{"formula": "orthorhombic Ca2Ag4Zn3Al", "sg": "No. 21", "case": "substitutional Cd impurity at the Zn site (Cd_Zn) (8-fold site), sublattice concentration 1/9", "xc": "r²SCAN+SOC", "remark": "doubtful", "density of states within about 0.4 eV of the Fermi level [states/eV per atom]": 0.398}
{"formula": "tetragonal MgLaSn6", "sg": "No. 123", "xc": "AM05", "density of states within about 0.4 eV of the Fermi level [states/eV per atom]": 0.467}
{"formula": "monoclinic WMo3P6As2", "sg": "No. 8", "case": "substitutional Te impurity at the P site (Te_P) (site 2 of 6), sublattice concentration 1/18", "xc": "PBEsol", "density of states within about 0.4 eV of the Fermi level [states/eV per atom]": 0.200}
{"formula": "Mg3Pt12Ge", "sg": "P4/mmm", "xc": "r²SCAN+D3(BJ)-ATM", "density of states within about 0.4 eV of the Fermi level [states/eV per atom]": 0.660}
{"formula": "triclinic Ca3Au8Si3", "sg": "No. 2", "case": "substitutional Cu impurity at the Au site (Cu_Au) (site 4 of 4), sublattice concentration 1/16", "xc": "HSE06", "density of states within about 0.4 eV of the Fermi level [states/eV per atom]": 0.305}
{"formula": "orthorhombic Ba4BiTeO", "sg": "No. 63", "case": "neutral Te vacancy (V_Te), 28 atoms per supercell", "xc": "r2SCAN", "density of states within about 0.4 eV of the Fermi level [states/eV per atom]": 0.697}
{"formula": "orthorhombic NbCo2Ni2Ag", "sg": "No. 44", "xc": "HSE06", "density of states within about 0.4 eV of the Fermi level [states/eV per atom]": 0.368, "spin polarisation near the Fermi level [%]": -5.62, "largest spin moment on one atom [μB]": 1.976}
{"formula": "hexagonal Co7P4", "sg": "No. 187", "case": "neutral Co vacancy (V_Co) (12-fold site), 33 atoms per supercell", "xc": "r2SCAN", "density of states within about 0.4 eV of the Fermi level [states/eV per atom]": 0.514, "spin polarisation near the Fermi level [%]": -20.13, "net spin moment of the cell [μB]": 7.064, "largest spin moment on one atom [μB]": 1.385}
{"formula": "Nb2MoZn", "sg": "P4/mmm", "case": "Ti substituting for Nb, 1 in 16", "xc": "HSE06", "density of states within about 0.4 eV of the Fermi level [states/eV per atom]": 0.409}
{"formula": "monoclinic Y6Bi3TeSe2", "sg": "No. 12", "xc": "r2SCAN", "density of states within about 0.4 eV of the Fermi level [states/eV per atom]": 0.417}
{"formula": "antiperovskite Ca3TlN", "xc": "BEEF-vdW", "density of states within about 0.4 eV of the Fermi level [states/eV per atom]": 0.679}
{"formula": "orthorhombic Zr4CO", "sg": "No. 30", "case": "neutral Zr interstitial (Zr_i), 24 atoms per supercell", "xc": "PBEsol", "density of states within about 0.4 eV of the Fermi level [states/eV per atom]": 0.637}